DFT results

Cr substituting for Mn in LiMnO4 (space group Cmcm) (25% Cr) was studied in PBEsol+U (remark: doubtful), where its total spin magnetic moment of the cell equals 0.001 Bohr magnetons and its largest local spin magnetic moment μ_spin equals 0.001 Bohr magnetons.
Oxygen on the hydrogen site (site 1 of 2) in rhombohedral CsMgH3 (space group #166) (3.7% O) was studied in PBEsol (remark: doubtful: the moment doesn't fit the electron count, so bands are partly filled on this k-mesh), where its total spin magnetic moment of the cell equals 0.824 Bohr magnetons and its largest local spin magnetic moment μ_spin equals 0.120 Bohr magnetons.
Within r2SCAN, a neutral astatine vacancy in cubic KAt (space group #225) (32-atom cell) is found to have a total spin magnetic moment of the cell of 1 Bohr magnetons and a largest local spin magnetic moment μ_spin of 0.025 Bohr magnetons.
Within r2SCAN, phosphorus on the oxygen site (2-fold site) in orthorhombic MgVO3 (space group #63) (1 in 18) is found to have a total spin magnetic moment of the cell of 5 Bohr magnetons and a largest local spin magnetic moment μ_spin of 0.805 Bohr magnetons.